Simulation summary

compound & system & theory & remark & result \\
\hline
decomposition of surface Rh(acac)(CO) to Rh(acac)* and adsorbed CO on Rh(100) & acac: acetylacetonate & r2SCAN+rVV10//rev-vdW-DF2 & this method puts whole depositions too far uphill & ΔE of reaction with adsorbates at infinite separation 0.16 eV \\
the reaction Ti(CH3)2(Cp)* → Ti(CH3)2* + (Cp)* on Si/Ti-terminated C54-TiSi2(131) (axes a < b < c) & - & optB88-vdW//rev-vdW-DF2 & this method puts whole depositions too far uphill & ΔE of reaction with adsorbates at infinite separation -0.49 eV \\
hydroxylated rutile SnO2(110), with 4.7 terminal OH and 4.7 bridging OH per nm² & reaction O-SnMe3* + H2O → O-SnMe2(OH)* + CH4 (co-reactant's ligand exchange; following O-H* + SnMe4 → O-SnMe3* + CH4; the grafted Sn is bonded to one O of the surface), 1.29 nm² cell & HSE06-D3(BJ)//r2SCAN+rVV10 & not checked against measurements; other bonds change too; sensitive to the slab's thickness & overall reaction energy, from separated reactants to separated products -0.86 eV; E(adsorbed products) − E(separated reactants), before desorption -1.09 eV; energy required to desorb the gaseous product 0.23 eV \\
the reaction AlH(CH3)2* → Al(CH3)2* + H* on Al/Ni-terminated NiAl(110) precovered with 7.5 CH3 per nm² & 0.94 nm² cell & r2SCAN+rVV10//rev-vdW-DF2 & this method puts whole depositions too far uphill; the layer rearranges into a lower form than its reference; an adsorbed state may be short-lived; the layer rearranges into a higher form than its reference, and a lower one may exist; the layer has a lower arrangement that the search missed & ΔE of reaction with adsorbates at infinite separation 0.08 eV \\
surface step Ni(NO)(ads) → Ni(ads) + NO(ads) on Ni2Al3(10-11) with Al termination & - & optB88-vdW//rev-vdW-DF2 & this method puts whole depositions too far uphill; a ligand is bound by another atom than usual & ΔE of reaction with adsorbates at infinite separation -1.13 eV \\
elementary step CFO* + * → CO* + F* on Pt(111) & - & r2SCAN+rVV10//rev-vdW-DF2 & not checked against measurements & ΔE of reaction with adsorbates at infinite separation -0.27 eV \\
AlClI2* → AlI2* + Cl* step on Al-terminated D0₂₃-ZrAl3(110) & - & optB88-vdW//rev-vdW-DF2 & this method puts whole depositions too far uphill & ΔE of reaction with adsorbates at infinite separation -0.07 eV \\
a-Si4O5N2 & reaction Si-N + HCl → Si-Cl + H-N of one molecule with one Si-N bond, one site selected as typical, initial bond length 1.73 Å, attacked Si linked to 2 O and 2 N, leaving-group N to 3 Si at 107° and 129° to the bond being broken & PBE0-D3(BJ) on r2SCAN+rVV10 geometries & the same calculation in r2SCAN+rVV10 missed its lab check on reaction energies; a learned potential made the glass; the attacked bond doesn't fully break & reaction energy relative to the gas-phase molecule and the pristine glass (negative = exothermic) 1.06 eV \\
SiCl4* → SiCl3* + Cl* on Si-terminated Mo3Si(110) with 5.9 Si/nm² preadsorbed & surface cell area 1.35 nm² & optB88-vdW//rev-vdW-DF2 & not checked against measurements & ΔE of reaction with adsorbates at infinite separation -0.12 eV \\
hydroxylated hexagonal La2O3(0001), with 10.0 OH per nm² & reaction O-H* + O-Ti(NMe2)3* → (O)2Ti(NMe2)2* + HNMe2 (later ligand exchange; following O-H* + Ti(NMe2)4 → O-Ti(NMe2)3* + HNMe2; the grafted Ti is bonded to one O and one OH of the surface), 1.20 nm² cell & RPBE//r2SCAN+rVV10 & not checked against measurements & ΔEr to the adsorbed product state, prior to desorption -0.06 eV \\
otherwise clean InAs(001)-β2(2×4) & reaction H* + H* → H2(g) (recombinative desorption) at a threefold atom at the trench's edge and the dimer atom that it bears (In-H and As-H), 2.96 nm² cell & RPBE//r2SCAN+rVV10 & not checked against measurements & reaction energy to the separated products -0.29 eV; ΔEr to the adsorbed product state, prior to desorption -0.26 eV; energy required to desorb the gaseous product -0.03 eV \\
the reaction cyclo[CCCH2CH2CCCH2CH]* + O* → cyclo[CCCH2CH2CCCHCH]* + OH* on Ir(100) & - & RPBE//rev-vdW-DF2 & not checked against measurements & ΔE of reaction with adsorbates at infinite separation -0.17 eV \\
dissociation of Al(N(CH3)2)3Cl* into Al(N(CH3)2)2Cl* and N(CH3)2* on Al/Ru-terminated RuAl(110) & - & RPBE//rev-vdW-DF2 & this method puts whole depositions too far uphill & ΔE of reaction with adsorbates at infinite separation -0.72 eV \\
Cl-terminated Si0.5Ge0.5(100)-(2×1) with one Cl per dimer atom & etch step (*Ge)GeCl3 + Cl2(g) → *GeCl + GeCl4(g) (Cl2 breaking the last Ge-Ge back bond; once the site has reacted with 2 Cl2), Ge center with initial d(Ge–Cl) = 2.17, 2.17, 2.19 Å and d(Ge–Ge) = 2.57 Å, breaking the 2.57 Å bond, cell area 1.22 nm² & rev-vdW-DF2//r2SCAN+rVV10 & not checked against measurements; includes the strain of a crowded layer; may include the relief of strain in an etched pit; one random arrangement of the alloy & energy of the separated products relative to the separated reactants -2.75 eV \\
Cl elimination from adsorbed SiHCl3 to adsorbed SiHCl2 on Si-terminated CoSi2(111) already carrying 9.0 Cl/nm² & surface cell area 1.12 nm² & optB88-vdW//rev-vdW-DF2 & not checked against measurements; the surface itself rearranges; the layer rearranges into a higher form than its reference, and a lower one may exist; may include a further rebuilding of the surface & ΔE of reaction with adsorbates at infinite separation 1.75 eV \\
(0001)-oriented beta-Si3N4 with surface concentrations of 6.0 NH2/nm2 and 6.0 NH/nm2 & reaction N-Zr(NH2)(NMe2)2* + NH3 → N-Zr(NH2)2(NMe2)* + HNMe2 (co-reactant's ligand exchange; following N-H* + Zr(NMe2)4 → N-Zr(NMe2)3* + HNMe2 and then N-Zr(NMe2)3* + NH3 → N-Zr(NH2)(NMe2)2* + HNMe2; the grafted Zr is bonded to one NH and one NH2 of the surface), 1.50 nm² supercell & HSE06-D3(BJ)//r2SCAN+rVV10 & not checked against measurements & energy of the separated products relative to the separated reactants 0.33 eV; energy of the separated products relative to the separated reactants for the best site identified 0.20 eV; energy of reaction with all products still adsorbed, relative to the isolated reactants -0.48 eV; ΔE_des (gaseous product) 0.81 eV \\